Simulation summary

Crystal  Space group  Method  Remark  Formation energy [eV/atom]
Zr₂NS  P4/mmm  MS2  doubtful: it includes the strain energy of another functional's geometry  -1.3